First-principles data

Ba$_2$VO$_4$ [I4/mmm] by HSE => C$_{44}$ 37.41 GPa, maximum atom-resolved spin moment 0.843 Bohr magnetons, Poisson's ratio ν$_H$ in the Hill approximation 0.272, longitudinal sound velocity v$_l$ (polycrystalline) 5.255 km/s, shear sound speed (polycrystalline) 2.940 km/s, elastic-constant Debye temperature T$_D$ 394.6 K
TiCo$_5$ [F$\bar{4}$3m], using the HfCo$_5$ cell parameters by r²SCAN (remark: doubtful) => C$_{44}$ 91.49 GPa, maximum atom-resolved spin moment 1.960 Bohr magnetons, Poisson's ratio ν$_H$ in the Hill approximation 0.303, longitudinal sound velocity v$_l$ (polycrystalline) 5.401 km/s, shear sound speed (polycrystalline) 2.869 km/s, elastic-constant Debye temperature T$_D$ 411.5 K
Mo$_2$WN [P6$_3$/mmc] by SevenNet-0 (machine-learned potential) => C$_{44}$ 46.15 GPa, Poisson's ratio ν$_H$ in the Hill approximation 0.413, longitudinal sound velocity v$_l$ (polycrystalline) 5.248 km/s, shear sound speed (polycrystalline) 2.016 km/s, elastic-constant Debye temperature T$_D$ 287.6 K
TaMnPd$_2$ [I4/mmm] by PET-OMat-S (machine-learned potential) (remark: not the ground state) => C$_{44}$ 111.3 GPa, Poisson's ratio ν$_H$ in the Hill approximation 0.246, longitudinal sound velocity v$_l$ (polycrystalline) 4.447 km/s, shear sound speed (polycrystalline) 2.582 km/s, elastic-constant Debye temperature T$_D$ 345.1 K
LaDyNi$_4$Ga$_2$ [P$\bar{6}$m2] by PET-OMat-S (machine-learned potential) => C$_{44}$ 24.50 GPa, Poisson's ratio ν$_H$ in the Hill approximation 0.320, longitudinal sound velocity v$_l$ (polycrystalline) 4.119 km/s, shear sound speed (polycrystalline) 2.121 km/s, elastic-constant Debye temperature T$_D$ 273.2 K
Sr$_4$ZnO$_5$ [I4/m] by rigid-ion Morse (force field) => C$_{44}$ 33.19 GPa, Poisson's ratio ν$_H$ in the Hill approximation 0.266, longitudinal sound velocity v$_l$ (polycrystalline) 5.159 km/s, shear sound speed (polycrystalline) 2.914 km/s, elastic-constant Debye temperature T$_D$ 387.0 K
Nb$_4$Mn$_2$Ir$_4$NiPtAl$_4$ [I$\bar{4}$2m] by MACE-MPA-0 (machine-learned potential) => C$_{44}$ 99.84 GPa, Poisson's ratio ν$_H$ in the Hill approximation 0.350, longitudinal sound velocity v$_l$ (polycrystalline) 5.294 km/s, shear sound speed (polycrystalline) 2.540 km/s, elastic-constant Debye temperature T$_D$ 347.0 K
NiPt$_2$Cu$_4$ [R3m] by SevenNet-0 (machine-learned potential) => C$_{44}$ 13.78 GPa, Poisson's ratio ν$_H$ in the Hill approximation 0.404, longitudinal sound velocity v$_l$ (polycrystalline) 4.060 km/s, shear sound speed (polycrystalline) 1.628 km/s, elastic-constant Debye temperature T$_D$ 233.2 K
Pt$_3$Si [Pm$\bar{3}$m] by rev-vdW-DF2 => C$_{44}$ 70.14 GPa, Poisson's ratio ν$_H$ in the Hill approximation 0.381, longitudinal sound velocity v$_l$ (polycrystalline) 4.331 km/s, shear sound speed (polycrystalline) 1.902 km/s, elastic-constant Debye temperature T$_D$ 260.4 K
MgPd4Au4 [I4/mmm] by PET-OMat-S (machine-learned potential) => C$_{44}$ 55.10 GPa, Poisson's ratio ν$_H$ in the Hill approximation 0.361, longitudinal sound velocity v$_l$ (polycrystalline) 3.740 km/s, shear sound speed (polycrystalline) 1.742 km/s, elastic-constant Debye temperature T$_D$ 229.2 K
HgZn$_5$S$_5$Se [P3m1] by Stillinger-Weber (force field) => C$_{44}$ 24.56 GPa, Poisson's ratio ν$_H$ in the Hill approximation 0.350, longitudinal sound velocity v$_l$ (polycrystalline) 4.878 km/s, shear sound speed (polycrystalline) 2.343 km/s, elastic-constant Debye temperature T$_D$ 283.4 K
SnGeTe$_2$ [P4/mmm] by r²SCAN => C$_{44}$ 22.63 GPa, Poisson's ratio ν$_H$ in the Hill approximation 0.202, longitudinal sound velocity v$_l$ (polycrystalline) 3.875 km/s, shear sound speed (polycrystalline) 2.369 km/s, elastic-constant Debye temperature T$_D$ 252.0 K
LaNi$_2$Si$_2$N [P4/mmm] by MACE-MPA-0 (machine-learned potential) => C$_{44}$ 89.52 GPa, largest normal-mode wavenumber at the simulation cell's Brillouin-zone center 360.7 cm⁻¹, Poisson's ratio ν$_H$ in the Hill approximation 0.313
Pd4In3Sn3 [P3m1] by PET-OMat-S (machine-learned potential) => C$_{44}$ 33.75 GPa, Poisson's ratio ν$_H$ in the Hill approximation 0.416
YHg$_2$Al$_2$ [I4/mmm] by PET-MAD-S 1.6 (machine-learned potential) => C$_{44}$ 26.40 GPa, Poisson's ratio ν$_H$ in the Hill approximation 0.356, longitudinal sound velocity v$_l$ (polycrystalline) 3.893 km/s, shear sound speed (polycrystalline) 1.841 km/s, elastic-constant Debye temperature T$_D$ 222.0 K
LiIBr2 [P63/mmc] by WC => C$_{44}$ -2.56 GPa